ZrSe2Cl12 (space group Fdd2) by r2SCAN+rVV10 shifted to the HSE06 gap → photon energy hν at the 1 per micron onset of direct absorption 4.12 eV, calculated offset of the absorption onset above the band gap 0.04 eV, photon energy hν at the 10 per micron onset of direct absorption 4.18 eV, α$_{dir}$(589 nm) 0.00 per μm, η$_{max}$ of an ideal 0.5 μm thick solar cell (direct transitions only) 0.0 %
C3H7N3O3S (space group P21/c) by r2SCAN+rVV10 shifted to the HSE06 gap → photon energy hν at the 1 per micron onset of direct absorption 6.46 eV, calculated offset of the absorption onset above the band gap 0.05 eV, photon energy hν at the 10 per micron onset of direct absorption 7.17 eV, α$_{dir}$(589 nm) 0.00 per μm, η$_{max}$ of an ideal 0.5 μm thick solar cell (direct transitions only) 0.0 %
HgCd2F6 (space group P42/mnm) by r2SCAN shifted to the HSE06 gap → photon energy hν at the 1 per micron onset of direct absorption 4.63 eV, calculated offset of the absorption onset above the band gap 0.86 eV, photon energy hν at the 10 per micron onset of direct absorption 5.75 eV, α$_{dir}$(589 nm) 0.00 per μm, η$_{max}$ of an ideal 0.5 μm thick solar cell (direct transitions only) 0.0 %
C$_{10}$H$_{10}$Cl$_6$N$_2$O$_2$U (space group P-1, #2) by r2SCAN+rVV10 shifted to the HSE06 gap → photon energy hν at the 1 per micron onset of direct absorption 4.62 eV, calculated offset of the absorption onset above the band gap 0.26 eV, photon energy hν at the 10 per micron onset of direct absorption 4.78 eV, α$_{dir}$(589 nm) 0.00 per μm, η$_{max}$ of an ideal 0.5 μm thick solar cell (direct transitions only) 0.0 %
cesium gallium oxide (Cs$_3$GaO$_3$) (space group C2/m, #12) by r2SCAN shifted to the HSE06 gap → photon energy hν at the 1 per micron onset of direct absorption 4.57 eV, calculated offset of the absorption onset above the band gap 0.31 eV, photon energy hν at the 10 per micron onset of direct absorption 4.88 eV, α$_{dir}$(589 nm) 0.00 per μm, η$_{max}$ of an ideal 0.5 μm thick solar cell (direct transitions only) 0.0 %
NOCl (space group P2$_1$/c, #14) by r2SCAN+rVV10 shifted to the HSE06 gap → photon energy hν at the 1 per micron onset of direct absorption 2.79 eV, calculated offset of the absorption onset above the band gap 0.04 eV, photon energy hν at the 10 per micron onset of direct absorption 3.27 eV, α$_{dir}$(589 nm) 0.00 per μm, η$_{max}$ of an ideal 0.5 μm thick solar cell (direct transitions only) 6.9 %
C$_{15}$H$_{15}$F$_3$O (space group P2$_1$, #4) by r2SCAN+rVV10 shifted to the HSE06 gap → photon energy hν at the 1 per micron onset of direct absorption 4.64 eV, calculated offset of the absorption onset above the band gap 0.00 eV, photon energy hν at the 10 per micron onset of direct absorption 4.64 eV, α$_{dir}$(589 nm) 0.00 per μm, η$_{max}$ of an ideal 0.5 μm thick solar cell (direct transitions only) 0.0 %
Sr2ScAlO5 (space group Cmc21) by r2SCAN shifted to the HSE06 gap → photon energy hν at the 1 per micron onset of direct absorption 6.06 eV, calculated offset of the absorption onset above the band gap 0.44 eV, photon energy hν at the 10 per micron onset of direct absorption 6.47 eV, α$_{dir}$(589 nm) 0.00 per μm, η$_{max}$ of an ideal 0.5 μm thick solar cell (direct transitions only) 0.0 %
SmCsSiS$_4$ (space group P2$_1$2$_1$2$_1$, #19) by r2SCAN+rVV10 shifted to the HSE06 gap (remark: 4f levels left out) → photon energy hν at the 1 per micron onset of direct absorption 4.04 eV, calculated offset of the absorption onset above the band gap 0.22 eV, photon energy hν at the 10 per micron onset of direct absorption 4.43 eV, α$_{dir}$(589 nm) 0.00 per μm, η$_{max}$ of an ideal 0.5 μm thick solar cell (direct transitions only) 0.1 %
K$_3$PO$_4$ (space group Pnma, #62) by r2SCAN shifted to the HSE06 gap → photon energy hν at the 1 per micron onset of direct absorption 6.78 eV, calculated offset of the absorption onset above the band gap 0.96 eV, photon energy hν at the 10 per micron onset of direct absorption 7.41 eV, α$_{dir}$(589 nm) 0.00 per μm, η$_{max}$ of an ideal 0.5 μm thick solar cell (direct transitions only) 0.0 %
MoNa$_4$O$_2$N$_2$ (space group P-1, #2) by r2SCAN shifted to the HSE06 gap → photon energy hν at the 1 per micron onset of direct absorption 3.67 eV, calculated offset of the absorption onset above the band gap 0.18 eV, photon energy hν at the 10 per micron onset of direct absorption 4.05 eV, α$_{dir}$(589 nm) 0.00 per μm, η$_{max}$ of an ideal 0.5 μm thick solar cell (direct transitions only) 0.7 %
C$_6$H$_{16}$Br$_6$N$_4$O$_4$Re (space group P-1, #2) by r2SCAN+rVV10 shifted to the HSE06 gap → photon energy hν at the 1 per micron onset of direct absorption 3.33 eV, calculated offset of the absorption onset above the band gap 0.44 eV, photon energy hν at the 10 per micron onset of direct absorption 3.93 eV, α$_{dir}$(589 nm) 0.00 per μm, η$_{max}$ of an ideal 0.5 μm thick solar cell (direct transitions only) 1.5 %
K$_2$CaSe$_2$O$_6$ (space group R-3m, #166) by r2SCAN shifted to the HSE06 gap → photon energy hν at the 1 per micron onset of direct absorption 5.86 eV, calculated offset of the absorption onset above the band gap 0.05 eV, photon energy hν at the 10 per micron onset of direct absorption 5.89 eV, α$_{dir}$(589 nm) 0.00 per μm, η$_{max}$ of an ideal 0.5 μm thick solar cell (direct transitions only) 0.0 %
C$_{14}$H$_{14}$Cl$_2$N$_2$O$_4$ (space group P-1, #2) by r2SCAN+rVV10 shifted to the HSE06 gap → photon energy hν at the 1 per micron onset of direct absorption 5.13 eV, calculated offset of the absorption onset above the band gap 0.21 eV, photon energy hν at the 10 per micron onset of direct absorption 5.35 eV, α$_{dir}$(589 nm) 0.00 per μm, η$_{max}$ of an ideal 0.5 μm thick solar cell (direct transitions only) 0.0 %
Pb$_2$LiIO$_6$ (space group C2/m, #12) by r2SCAN shifted to the HSE06 gap with spin–orbit coupling → photon energy hν at the 1 per micron onset of direct absorption 3.98 eV, calculated offset of the absorption onset above the band gap 0.03 eV, photon energy hν at the 10 per micron onset of direct absorption 4.44 eV, α$_{dir}$(589 nm) 0.00 per μm, η$_{max}$ of an ideal 0.5 μm thick solar cell (direct transitions only) 0.0 %
Fe$_2$CoCaBa$_2$F$_{14}$ (space group C2/c, #15) by r2SCAN+U shifted to the HSE06 gap → photon energy hν at the 1 per micron onset of direct absorption 4.21 eV, calculated offset of the absorption onset above the band gap 1.08 eV, photon energy hν at the 10 per micron onset of direct absorption 6.16 eV, α$_{dir}$(589 nm) 0.00 per μm, η$_{max}$ of an ideal 0.5 μm thick solar cell (direct transitions only) 0.0 %